Simulation summary

single Mo adatom on Ta(110) with Sn in a quarter of its top layer by r²SCAN+rVV10 (remark: the added element's arrangement is assumed) -> nearest-neighbor Ta distance at the lowest-energy site 2.39 Å, z<sub>ad</sub> − z<sub>top</sub>(clean) at the lowest-energy site 1.10 Å, QTAIM (Bader) charge at the minimum-energy site -0.43 e, absolute value of the Hirshfeld-projected spin moment on the adatom, most stable site 0.00 μB